Simulation summary

crystal & symmetry & system & method & remark & result \\
\hline
Fe5Al4Si & P4/mmm & +3% biaxial strain in the (110) plane, other dimensions held & DFT (PBEsol) & without LO-TO splitting & top optical phonon 342 cm-1 \\
Br₄CsOV & C2, No. 5 & - & DFT (PBEsol) & doubtful & static permittivity 8.7 \\